Simulation summary

Within r²SCAN shifted to the HSE06 gap, monoclinic Np3CoTl2O12 (C2/m, No. 12) is found to have a refractive index at 589 nm (along b) of 2.30, a refractive index at 589 nm (at 59° from c) of 2.34 and a refractive index at 589 nm (at 29° from a) of 2.40. FrAcS2 (R-3m) was studied in r²SCAN+rVV10 shifted to the HSE06 gap, where its refractive index at 589 nm (across c) equals 2.19 and its refractive index at 589 nm (along c) equals 2.13. Within r²SCAN shifted to the HSE06 gap + SOC, BiAlS3 (Ama2) is found to have a refractive index at 589 nm (along a) of 3.17, a refractive index at 589 nm (along b) of 3.02 and a refractive index at 589 nm (along c) of 3.09. Within r²SCAN+rVV10 shifted to the HSE06 gap, monoclinic C4H4BrCuO4PS (P21/c, No. 14) is found to have a refractive index at 589 nm (along c) of 1.67, a refractive index at 589 nm (perpendicular to the bc plane) of 1.88 and a refractive index at 589 nm (along b) of 1.97. triclinic AlHg2TlCl4 (P1, No. 1) was studied in r²SCAN+rVV10 shifted to the HSE06 gap, where its refractive index at 589 nm (nearly perpendicular to the ab plane) equals 2.18, its refractive index at 589 nm (at 6° from b) equals 2.43 and its refractive index at 589 nm (nearly perpendicular to the bc plane) equals 2.87. Sr16Mn8O29 (P1) was studied in r²SCAN+U shifted to the HSE06 gap, where its refractive index at 589 nm (at 45° from c) equals 2.18, its refractive index at 589 nm (at 20° from a) equals 2.18 and its refractive index at 589 nm (another way at 45° from c) equals 2.23. orthorhombic MoPaSc2O8 (Cmmm, No. 65) was studied in r²SCAN shifted to the HSE06 gap, where its refractive index at 589 nm (along a) equals 2.39, its refractive index at 589 nm (along b) equals 2.26 and its refractive index at 589 nm (along c) equals 2.34. Within r²SCAN+rVV10 shifted to the HSE06 gap, tetragonal Re2K3NCl10 (I4/mmm, No. 139) is found to have a refractive index at 589 nm (across c) of 2.03 and a refractive index at 589 nm (along c) of 2.30.